r2SCAN, harmonic run on Li2MgSi (space group P-43m), element: Li finished: lowest optical phonon at Γ (negative if imaginary) by r2SCAN = 99 cm⁻¹, highest phonon at Γ without the LO shift by r2SCAN = 425 cm⁻¹, lowest phonon among the waves that double the cell (negative if imaginary) by r2SCAN = 90 cm⁻¹, most imaginary phonon (negative, or 0 if there is none) by r2SCAN = 0 cm⁻¹, top of the phonon spectrum by r2SCAN = 449 cm⁻¹, mean phonon frequency by r2SCAN = 260 cm⁻¹
r2SCAN, harmonic run on TlGaTe2 (space group I4/mcm), element: Tl finished: lowest optical phonon at Γ (negative if imaginary) by r2SCAN = 17 cm⁻¹, highest phonon at Γ without the LO shift by r2SCAN = 225 cm⁻¹, lowest phonon among the waves that double the cell (negative if imaginary) by r2SCAN = 12 cm⁻¹, most imaginary phonon (negative, or 0 if there is none) by r2SCAN = 0 cm⁻¹, top of the phonon spectrum by r2SCAN = 225 cm⁻¹, mean phonon frequency by r2SCAN = 93 cm⁻¹